DFT results

defect complex of Ge_In and H near the interface of amorphous HfO2 on amorphous In2O3, 3.1 Å into the amorphous In2O3 from interface 1 | TASK (remark: one site in one model; shallow levels aren't counted) | stable charge with the Fermi level at the VBM of amorphous In2O3 4 e | stable charge with the Fermi level at the CBM of amorphous In2O3 2 e